First-principles data

α-cristobalite SiO2(101) with 4.9 single silanols per nm², reaction Y-O-H* + ZrCl4 → Y-O-ZrCl3* + HCl (next cycle's ligand exchange; following O-H* + YCp3 → O-Y(C5H5)2* + CpH and then O-Y(C5H5)2* + H2O → O-Y(C5H5)(OH)* + CpH and then O-Y(C5H5)(OH)* + H2O → O-Y(OH)2* + CpH; the grafted Y is bonded to three O and one OH of the surface), 1.63 nm² cell / transition-state theory on RPBE//r2SCAN+rVV10 (remark: r2SCAN+rVV10 missed its lab check on barriers; a surface group had already gained or lost an atom, unlike in the equation; the products lie above the transition state; the starting fragment isn't quite the equation's) / lg(k/s⁻¹) for passage over the barrier from the adsorbed state at 100 °C: -1.0 / lg(k/s⁻¹) for passage over the barrier from the adsorbed state at 200 °C: 1.8 / lg(k/s⁻¹) for passage over the barrier from the adsorbed state at 300 °C: 3.7 / lg(k/s⁻¹) for passage over the barrier from the adsorbed state at 400 °C: 5.0
Ru (P63/mmc), Al-P pair (Al on Ru's site and P on Ru's site), 96-site supercell, 5.00 Å apart, on lattice sites 5.06 Å apart, sharing 1 host neighbour / RPBE on rescaled r2SCAN geometries (remark: the same calculation in r2SCAN missed its lab check on indium's pairs in Cu and Ag; the interaction reaches far, so further shells and periodic images may matter) / binding energy (positive for attraction): 0.088 eV
wet-etch step in which HF and H3O⁺ in water jointly break the Hf-O bond of the HfO2 cluster model HfF3-OHf(OH)3, explicit solvation by 3 extra waters, 1 molar etchant in preassociated form, bond from metal to entering group formed first / ωB97M-V/SMD//B3LYP-D4 (remark: this method missed its lab check; the change with temperature is unreliable; the metal has fewer neighbors than in many solids, so may react far more easily than its film; the metal may hold too few waters; ωB97M-V's barriers on metals are below measured ones; forms with a further bridge, which can be much lower, were left out) / Gibbs free energy of activation ΔG‡ at 80 °C for the greatest climb from the reactants or any previously reached minimum: 44.1 kJ/mol / base-10 logarithm of the per-bond Eyring rate in s⁻¹ at 80 °C and a pre-associated etchant concentration of 1 mol L⁻¹: 6.3
silicon (P63/mmc), hexagonal-diamond structure, in shear on (0001) along [2-1-10], other stresses relaxed / RPBE (remark: the same calculation in r2SCAN missed its lab check) / theoretical shear strength at the first true-stress peak: 8.63 GPa
gallium nitride, Sr atom occupying a Ga lattice site (Sr_Ga), charge +1, spin 1, about Cs symmetry, nucleus: Ga with 4 N at 1.92 to 1.96 Å, 1.96 Å from the atom with the most spin, mean of 2 alike / HSE / nuclear quadrupole coupling constant (NQCC) of gallium-69: 23.6 MHz / nuclear quadrupole coupling asymmetry η: 0.29 / net spin within the atom's Voronoi cell: -0.008 electrons / l = 0 projected spin population in the atom's PAW sphere: -0.005 electrons / site-projected net spin of p character (PAW sphere): -0.012 electrons / d contribution to the site's PAW-sphere spin magnetisation: 0.008 electrons
adsorbed Al(Me-amd)(CH3)2 on the (111) facet of Ni, Me-amd: N,N'-dimethylacetamidinate / detailed balance with unit sticking on rev-vdW-DF2 (remark: this method missed its lab check on binding energies) / log10 of the desorption rate constant in s⁻¹ at 200 °C: 2.2
hafnia (Pca21), Sc atom occupying a Hf lattice site next to a Ta atom occupying a Hf lattice site (Sc_Hf–Ta_Hf), charge -1, spin 1/2, about C1 symmetry, nucleus: Hf with 7 O at 2.03 to 2.26 Å, 3.41 Å from the atom with the most spin / r2SCAN on HSE06 geometries (remark: the electron may be partly the host's own) / net spin within the atom's Voronoi cell: 0.009 electrons
cadmium telluride, Cu atom occupying a Cd lattice site (Cu_Cd), overall spin moment 1 μB when the defect charge is 0, 0 μB when it is -1 / HISS (remark: such values missed their lab check) / effective phonon energy at charge 0, 0/-1 configuration coordinate: 8 meV / Franck–Condon relaxation energy in charge state -1 after a vertical transition from charge state 0: 0.14 eV / electron–phonon coupling strength (Huang–Rhys factor) in charge state -1, from the geometry of charge state 0: 12 / effective phonon energy at charge -1, 0/-1 configuration coordinate: 10 meV / emission linewidth at 0 K for electron capture by the 0 charge state: 0.10 eV
one N2 molecule on free-standing pristine monolayer InSe, at the TS for diffusion through the layer / HSE06-D3(BJ) on r2SCAN+rVV10 geometries (remark: bonds of the sheet break open) / theoretical HOMO–LUMO gap at the Γ point in a periodic sheet of 64 atoms: 1.77 eV
decomposition step of surface-bound cyclic CH2CH2CH2CH2CH2CH2 to cyclic CH2CH2CH2CH2CH2CH plus adsorbed H on Ir(100) / RPBE//rev-vdW-DF2 / ETS relative to the gas-phase reactant: 0.89 eV
Ti(0001) with 3.4 I per nm² on its terrace, etch step *TiI + *I → TiI2(g) (the Ti is an adatom, and takes I from the terrace), 1.19 nm² cell / RPBE//r2SCAN+rVV10 (remark: not checked against measurements; its electronic state is in doubt; r2SCAN+rVV10's magnetism here may be an artefact; the open-shell product is less sure; the product is barely a minimum) / energy of the desorbed gaseous product relative to its adsorbed state: 3.79 eV
amorphous GaZnO_x (Ga/Zn = 2/1), O atom (bonded to 1 Ga and 2 Zn; 2.73 Å from the defect) at an O vacancy with two H 3.4 and 5.8 Å away (charge +2; as one H on metal and a hydroxyl; the missing O was bonded to 2 Ga and 1 Zn; the metals nearest to the vacant site are Ga at 1.7 Å, Ga at 2.0 Å, Zn at 2.2 Å, Ga at 3.3 Å and Zn at 3.4 Å) / r²SCAN (remark: such values missed their lab check; a learned potential made the glass; includes a lasting rearrangement of the glass) / oxygen-17 quadrupolar coupling C_Q: 5.27 MHz / asymmetry parameter of the nuclear quadrupole interaction: 0.53
wurtzite AlN (P63mc), Ca on Al's site next to Mg on Al's site, charge -1, spin 1/2, about Cs symmetry, nucleus: Mg with 4 N at 2.00 to 2.08 Å, part of the defect, 2.08 Å from the atom with the most spin / PBEsol on HSE06 geometries (remark: the isotropic part lacks core polarization) / ²⁵Mg Fermi contact term a_iso: 2.62 MHz / ²⁵Mg axial hyperfine parameter b (A∥ = a + 2b): -0.26 MHz
InGaZnO4 in the amorphous state, Zn atom (bonded to 5 O; 3.26 Å from the defect) at an O vacancy with one H 2.3 Å away (charge +1; as H on metal; the missing O was bonded to 1 In, 1 Ga and 2 Zn; the metals nearest to the vacant site are Ga at 2.0 Å, Zn at 2.2 Å, Zn at 2.4 Å, In at 3.0 Å and Ga at 3.1 Å) / LAK on r2SCAN geometries (remark: such values missed their lab check; a learned potential made the glass) / C_Q(⁶⁷Zn): 16.4 MHz
amorphous phase of In-Ga-Zn-O with 1:1:4 cation stoichiometry, Ga atom (bonded to 4 O; 3.46 Å from the defect) at an O vacancy (charge +2; the missing O was bonded to 1 In and 3 Zn; nearest metals Zn at 1.8 Å, Zn at 2.0 Å, Zn at 2.2 Å, In at 2.4 Å and Ga at 3.5 Å) / r²SCAN (remark: such values missed their lab check; a learned potential made the glass) / gallium-71 quadrupolar coupling C_Q: 9.8 MHz / asymmetry parameter of the nuclear quadrupole interaction: 0.81
monoclinic (P21/c) Hf0.25Zr0.75O2 with Mg on 6.25% of the cation sites and compensating vacancies on 3.12% of the O sites, stress-free, one quasi-random Zr23Hf7Mg2O62 cell / HSE (remark: not checked against measurements) / shortest pseudocubic lattice parameter: 5.145 Å / second-longest pseudocubic lattice parameter: 5.167 Å / longest pseudocubic axis: 5.306 Å
pristine Ta(110), W atom (in ClW; bonded to Cl, and to 4 Ta of the surface) of reacted WCl5 (split into ClW (on Ta) and 4 × Cl (on Ta)), surface coverage 0.81 nm⁻² / RPBE ΔSCF on r2SCAN+rVV10 geometries (remark: not checked against measurements; other products may be lower; less sure for a transition metal in a compound) / W 4f7/2 BE shift from W with 6 bonded F neighbors in WF6 vapor (WF of the adsorbate-free surface added): -9.99 eV
a shorted capacitor of polar (Pca21) ZrO2 (001) between Ti-ended TiN(111) electrodes, 8 cation planes thick, rock-salt TiN strained to fit the film, abrupt single-domain model, polarization counted from cubic fluorite, with 1/2 H added for each outermost cation at its top interface, polarized away from the top interface / r2SCAN+rVV10 (remark: not checked against measurements; includes any change in the interface's reconstruction) / uncorrected ΔEH vs. stoichiometric interface and H2 (0 K): -0.70 eV per H added
Mo(CO)6/SiH3N(CH3)2 process 5 Mo(CO)6 (gas) + 3 SiH3N(CH3)2 (gas) -> Mo5Si3 (solid) + 3 CH3NCH2 (gas) + 30 CO (gas) + 6 H2 (gas) / ωB97M(2) with measured sublimation enthalpies and rev-vdW-DF2's formation energy of the solid (remark: the same calculation in ωB97M-V missed its lab check) / heat of reaction at 298 K (ΔH): 15.85 eV
adatom of vanadium on free-standing monolayer 2H-WS2 / rev-vdW-DF2 (remark: such values missed their lab check) / (2+/+) CTL above the VBM: -0.63 eV / (2+/+) CTL below the CBM: 2.49 eV / charge-state transition energy E(+2/+1) on the absolute vacuum scale: -6.56 eV / (+/0) CTL above the VBM: 0.67 eV / (+/0) CTL below the CBM: 1.19 eV / charge-state transition energy E(+1/0) on the absolute vacuum scale: -5.26 eV
HZO (P-1), Li atom occupying a Hf lattice site (Li_Hf), atomically ordered alloy, each species in equilibrium with its pure elemental phase / r2SCAN with HSE06 band edges (remark: not checked against measurements) / ΔHf (EF = E_VBM + Eg/2): 7.42 eV / favored charge state for the Fermi level at the gap center: -3 e
amorphous Si2N2O surface bearing 1.7 NH2 groups, 3.4 OH groups and 3.4 NH groups per square nanometer, etch step (*O)SiF3 + HF(g) → *OH + SiF4(g) (HF breaking the last Si-O back bond, with a neighbouring group of the surface as the proton's relay; once the site has reacted with 2 HF; the site also has a dative bond to *NH2), reactive Si, pre-reaction bond lengths F 1.64, F 1.64, F 1.67, N 1.74, O 1.77 Å, 1.77 Å bond broken, 1.18 nm² supercell / rev-vdW-DF2//r2SCAN+rVV10 (remark: r2SCAN+rVV10 missed its lab check on barriers; a higher saddle may lie on the way; its edge-sharing tetrahedra may be unusually reactive; one patch of a glass that a learned potential made; one site of one small amorphous model; other bonds change too; the reference surface relaxed to a lower form; the surface is metastable, as it has a lower form) / activation energy Ea with respect to the adsorbed reactant state: 1.41 eV / barrier height relative to the separated reactants: 0.62 eV / Ea,rev (from adsorbed products): 1.09 eV
bare β-Si3N4(0001), etch step *NH2 + *NH → *N + NH3(g) (NH3 forming from NH2 and a neighbouring NH; once the site has reacted with 3 HBr), 1.50 nm² cell / transition-state theory on RPBE//r2SCAN+rVV10 (remark: not checked against measurements; the initial surface may have a lower form; the surface is metastable, as it has a lower form) / decadic logarithm of the rate coefficient in s⁻¹ for passage over the barrier at 25 °C: -3.8 / decadic logarithm of the rate coefficient in s⁻¹ for passage over the barrier at 250 °C: 3.5 / decadic logarithm of the rate coefficient in s⁻¹ for passage over the barrier at 600 °C: 7.4
Cu(cyclo[CH2CH2CHCHCH2CHCHCH]) adsorbed on Al/Cu-terminated θ-CuAl2(101) / rev-vdW-DF2 (remark: this method missed its lab check) / ΔEf (vs. Cu(s), CH4(g), H2(g)): 7.79 eV
Al7BN8 (Cm), interstitial K (K_i), chemically ordered alloy / DD-RSH-CAM (remark: the guest may have taken a host atom's site) / shortest K–N bond length, q = 0: 2.39 Å
alpha-Al2O3 (R-3c), Ta on Al's site, charge -3, spin 1/2, about C1 symmetry, nucleus: Al with 6 O at 1.72 to 2.02 Å, 3.5 Å from the atom with the most spin / PBEsol on HSE06 geometries (remark: this charge is never the stable one; the isotropic part lacks core polarization) / a_iso(²⁷Al): 15.5 MHz / ²⁷Al anisotropic hyperfine constant b (A∥ = a + 2b): 0.99 MHz
MgZnO2:Hf (Pmc2₁, No. 26) with Hf substituting for 3.12% of the Mg (6.6×10²⁰ cm⁻³), ordered alloy, periodically repeated neutral dopants, lattice constants fixed at the undoped r2SCAN values, no SOC / r²SCAN (remark: not checked against measurements) / mean height above the valence-band top of the Hf d level resonant with the conduction band: 5.55 eV / energy above the valence band edge of the bottom of the conduction-band Hf d level: 5.29 eV / E_max(Hf d level in CB) − Ev: 6.40 eV / occupancy of the Hf d level in the conduction band: 0.0 % / percentage hafnium character of the resonant Hf d level in the conduction band: 53 %
amorphous Ga-Zn oxide (Ga:Zn = 1:5), O atom (of a hydroxyl; neighbours Ga at 1.90 Å (which has 4 O), Zn at 2.19 Å (4 O), Zn at 2.41 Å (4 O); H at 0.991 Å; 0.99 Å from the defect) at interstitial H (charge +1; as a hydroxyl; nearest metals Zn at 2.4 Å, Ga at 2.5 Å, Zn at 2.6 Å, Zn at 2.6 Å and Zn at 2.8 Å), 1 eV broadening, energy scale calibrated to ZnO's measured peak / r2SCAN with a full core hole (remark: such values missed their lab check; a learned potential made the glass; includes a lasting rearrangement of the glass) / O K-edge absorption onset at a cross section of 0.25 Mb: 533.47 eV / centre of gravity of the oxygen K-edge X-ray absorption spectrum over 528–548 eV: 539.32 eV / O K-edge NEXAFS peak position (1st of 3): 535.4 eV / O K-edge absorption peak energy (2nd of 3 peaks): 537.2 eV / photon energy at the 3rd of 3 O K-edge absorption maxima: 546.2 eV
orthorhombic Hf0.5Zr0.5O2(100) on amorphous SiO2, Zr atom (bonded to 1 H at 2.00 Å and 6 O at 2.05 to 2.21 Å; bonded to the added H; 1.6 Å into the orthorhombic Hf0.5Zr0.5O2 from the interface) at an O vacancy with added H (charge +1; 0.8 Å into the orthorhombic Hf0.5Zr0.5O2 from the interface) in a stack / PBEsol ΔSCF on HSE06 geometries (remark: atoms' shifts narrowly missed their lab check; one small model of the interface; the alloy is an ordered stand-in) / Zr 3d core-level shift vs. the average line in pristine orthorhombic Hf0.5Zr0.5O2: 0.18 eV / Zr 3d initial-state shift relative to the mean line in orthorhombic-phase Hf0.5Zr0.5O2 without the defect: 0.20 eV / Zr 3d core-level shift due to final-state effects, taking as reference the mean line inside the defect-free orthorhombic Hf0.5Zr0.5O2 film: -0.02 eV
rutile GeO2 (P42/mnm), Be on Ge's site, with the pure elements as reservoirs / r2SCAN with HSE06 band edges (remark: not checked against measurements) / ΔHf (EF = E_VBM + Eg/2): 1.56 eV / favored charge state for the Fermi level at the gap center: -2 e
Al on Hf's site in a stack of amorphous HfO2 between TiN(001) electrodes, interface 1, a-HfO2 side, 5.2 Å from the electrode's surface plane, site bonded to 6 O, 8.6×10¹³ /cm² / r²SCAN (remark: one site in one model) / charge state at the electrode Fermi level: -1 e / number of electrons donated to the metal gate by the defect, Bader partitioning: -0.44 / Bader effective charge of the Al atom (negative = electrons gained): 2.59 e / shortest bond distance from the Al atom, to a neighboring O: 1.830 Å
(110) facet of RuAl, Al/Ru-terminated, with adsorbed Al(CH3), periodic surface cell of 1.01 square nanometres / RPBE//rev-vdW-DF2 (remark: not checked against measurements) / adsorbate formation energy averaged over the layer, 1.0 nm⁻², with chemical potentials set by Al(s), CH4(g) and H2(g): -0.60 eV / adsorbate formation energy averaged over the layer, 6.9 nm⁻², with chemical potentials set by Al(s), CH4(g) and H2(g): -0.76 eV / adsorbate formation energy averaged over the layer, 7.9 nm⁻², with chemical potentials set by Al(s), CH4(g) and H2(g): -0.74 eV / adsorbate formation energy averaged over the layer, 8.9 nm⁻², with chemical potentials set by Al(s), CH4(g) and H2(g): -0.45 eV / adsorbate formation energy averaged over the layer, 9.9 nm⁻², with chemical potentials set by Al(s), CH4(g) and H2(g): -0.23 eV